PBEsol ΔSCF on r2SCAN+rVV10 geometries run on Ru(0001) with 1 ML of H in fcc sites, surface Ru atom (bonded to 2 H and 9 Ru, and to O of the adsorbate; level with the adsorbate-free surface's top heavy atom; one of 3 alike) beside reacted RuO4 (turned into HO4Ru (with H from the slab, on Ru)), coverage 0.99 × 10¹⁴ cm⁻² (remark: its lab check passed, but had no case like this; other products may be lower) finished: Ru 3d5/2 core-level binding energy (CLBE, Fermi-level reference, aligned to one measured peak) = 279.92 eV, ΔEB(Ru 3d5/2) relative to the substrate line = -0.07 eV